Calculated properties

At the GGA-PBEsol level, a neutral Sb interstitial in Al4Sb3P (P-43m) (32-atom cell, from the pure elements) shows a defect formation energy of 2.78 eV.